Crystal & Space group & Case & Functional & Remark & Surface energy γ [J/m2] \\
\hline
IrCoCuAl & F-43m & (110) surface, 6.2 Å film & optPBE-vdW & doubtful: it includes the strain energy of another functional's geometry & 1.99 \\
tetragonal Nb2Ru5Ti3 & P4/mmm, no. 123 & (101) face, thickness t = 9.0 Å & DFT-HSE06 & doubtful: it includes the strain energy of another functional's geometry & 2.98 \\